Simulation summary

compound	space group	case	experiment	method	remark	result
LaYAl2O6	R32, No. 155	-	-	LAK	doubtful	hole mass (harmonic mean over directions) 1.062 m_e
GeSi7	Amm2	+0.5% biaxial strain in the (100) plane	-	PBEsol	-	hole mass (harmonic mean over directions) 0.194 m_e
Au2GeO2	C2/c	-	-	PBEsol	-	hole mass (harmonic mean over directions) 0.338 m_e
MgHg3Zn4S8	Pm	+2.25% uniaxial strain along [100], other dimensions held	-	PBEsol	-	hole mass (harmonic mean over directions) 0.306 m_e; energy relative to the unstrained cell 3.058 meV/atom; uniaxial stress, positive in tension 2.127 GPa
Cd4Se2STe	Pmm2	+3% uniaxial strain along [100]	-	r2SCAN	doubtful	hole mass (harmonic mean over directions) 0.267 m_e
α-cristobalite-like CO2	P41212	-	-	LDA	-	hole mass (harmonic mean over directions) 1.373 m_e
TiGeN2O	Cm, No. 8	+4.5% shear strain between [001] and [010]	-	revPBE	-	hole mass (harmonic mean over directions) 1.532 m_e
marcasite ruthenium diphosphide	-	+1% uniaxial strain along [100]	-	PBEsol	-	hole mass (harmonic mean over directions) 0.252 m_e; energy relative to the unstrained cell 1.348 meV/atom; uniaxial stress, positive in tension 3.231 GPa
half-Heusler ScPtSb	F-43m, No. 216	-	-	LDA	-	hole mass (harmonic mean over directions) 0.216 m_e
Mg2CdZn3O6	Cm, No. 8	-1.5% uniaxial strain along [001]	-	vdW-DF-cx	-	hole mass (harmonic mean over directions) 0.743 m_e; energy relative to the unstrained cell 0.831 meV/atom; uniaxial stress, positive in tension -1.325 GPa
rutile (titanium dioxide)	-	at 3 GPa	TiO2 (anatase, I41/amd) at ambient pressure: hole mass = 0.8 m_e	GFN1-xTB (tight binding)	-	hole mass (harmonic mean over directions) 0.840 m_e
WMoO6	P21/m	-2.4% uniaxial strain along [010]	-	rev-vdW-DF2	-	hole mass (harmonic mean over directions) 1.748 m_e; energy relative to the unstrained cell 5.578 meV/atom; uniaxial stress, positive in tension -5.666 GPa